aluminum arsenide (space group No. 216), under a constant hydrostatic pressure of 4 GPa, in tension along [111], other stresses relaxed, stress and strain counted from the hydrostatic state | GGA-PBEsol (remark: not checked against measurements) | ideal tensile strength (first maximum of the true stress): 19.3 GPa | engineering strain corresponding to the ideal tensile strength: 20 %
table salt (space group No. 225), in tension along [111], other stresses relaxed | HSE06 on r²SCAN geometries (remark: the same calculation in r2SCAN missed its lab check; in r2SCAN an instability sets in before the peak) | estimated ideal tensile strength σ<sub>ideal</sub> at the r2SCAN peak-stress strain: 12.1 GPa
Σ3 (111)[1-10] symmetric tilt grain boundary in fluorite CoSi2, pulled along its normal at 0 K with the lateral lattice held, 30-site bicrystal 3.8 Å across at its narrowest with boundaries 15 Å apart, 450 eV cutoff | r²SCAN (remark: not checked against measurements; a lower structure of the boundary may exist; the cell has a further fault beside this boundary; usually a few % past an instability) | maximum normal stress in a first-principles tensile test: 28.7 GPa
copper (space group No. 225), ordered alloy with molybdenum at a site fraction x = 1/16 on the copper sublattice, neutral Cu15Mo cell of symmetry Im-3m, in tension along [110], other stresses relaxed | GGA-PBEsol (remark: not checked against measurements; earlier instabilities weren't tested) | ideal tensile strength (first maximum of the true stress): 4.86 GPa | engineering strain corresponding to the ideal tensile strength: 6.9 % | solute-induced relative change in the host's ideal strength in tension: -14.4 %